Calculated properties

r2SCAN gives substitutional Mg on Mo sites at the (112)[1$\bar{1}$0] symmetric tilt grain boundary of C11b-MoSi$_{2}$ (solute concentration at the boundary of 1 atom/0.82 nm²) (remark: not checked against measurements) an E$_{seg}$ at the most stable segregation site, relative to a substitutional site in bulk MoSi$_{2}$ (negative if bound) of -1.42 eV.

optB86b-vdW on r2SCAN geometries gives solute Ga atoms in tetragonal intermetallic CuAl$_{2}$ (I4/mcm) (Δμ$_{i}$ ≤ 0 and vacancy E$_{f}$ ≥ 0 as the only bounds on the rich limits, no limits from other compounds) (remark: the same calculation in r2SCAN missed its lab check; this route is in doubt) a Q (V_Al mechanism, equilibrium, Cu-rich, from the most stable site) of 1.66 eV and an activation energy for Al-vacancy-mediated diffusion at equilibrium under Al-rich conditions, referenced to the most stable site of 1.90 eV.

a mean-field microkinetic model on optB88-vdW//rev-vdW-DF2 (worse than guessing on published processes) predicts that thermal ALD of TiSi2 on Si-terminated C54-TiSi2(111) from TiCl4, then SiH2Cl2 (doses: 10 Pa for 2 s then 100 Pa for 10 s, with 5 s purges) (remark: this model missed its lab check; saturation is unsure, as dense layers rebuild the surface; etching; that may be false, as this functional puts deposition too far uphill) has a net Si deposition per ALD cycle at 400 °C of -0.59 atoms/nm² and a net Ti deposition per ALD cycle at 400 °C of -0.30 atoms/nm².

r2SCAN gives Mg substituting for Ru at the Σ3 (112)[1-10] symmetric tilt grain boundary in CsCl-type RuAl (1.15 solute atoms per nm²) (remark: not checked against measurements) a ΔE$_{seg}$, most stable site, referenced to the like site in bulk RuAl (negative for binding) of -0.42 eV.

ωB97M-V/SMD//B3LYP-D4 with no outer waters predicts that [MoO(H$_{2}$O)$_{5}$]²⁺(aq) (geometry: distorted octahedral, multiplicity: 1) has an E(HOMO) of -8.627 eV, an energy of the lowest unoccupied molecular orbital (which may be diffuse) of 0.321 eV, an implicit-solvent free energy of solvation of -1026.8 kJ/mol and a dipole moment about the center of mass of 14.20 D.

ωB97M-V//ωB97X-D3(BJ) predicts that the gas-phase protolysis SiH2Cl2 + N2H4 → SiH2ClNHNH2 + HCl has an Eckart tunnelling factor κ at 100 °C for the highest TS of 1, an Eckart tunnelling factor κ at 200 °C for the highest TS of 1, an Eckart tunnelling factor κ at 300 °C for the highest TS of 1 and an Eckart tunnelling factor κ at 400 °C for the highest TS of 1.

CCSD(T)//ωB97X-D3(BJ) predicts that the loss of one Mn atom from Mn(OAc) to give OAc in the gas phase (remark: not checked against measurements) has a BDE(0 K) of 3.83 eV.

PBEsol ΔSCF on HSE06 geometries gives an O atom (bonded to 2 Si at 1.61 to 1.65 Å with an angle of 149°; 3.4 Å from the defect's centre; 0.6 Å into the amorphous SiO2 from the interface) at a Si dangling bond (backed by three Si, a centre of the Pb family) (charge -1; 0.9 Å into the Si from the interface) in a stack of SiO$_{2}$-covered Si(001) (model #2) (remark: atoms' shifts narrowly missed their lab check; one small model of the interface) an E$_{B}$(O 1s, with defect) − E$_{B}$(O 1s, same atom without defect) of -0.56 eV, an initial-state contribution to the O 1s core-level shift relative to the same atom without the defect of -0.53 eV and a contribution of final-state screening to the oxygen 1s XPS shift compared with the same atom without the defect of -0.03 eV.